compound	space group	functional	static dielectric constant ε_0
tetragonal potassium hexabromopalladate(IV)	I4/m	r²SCAN+rVV10	8.1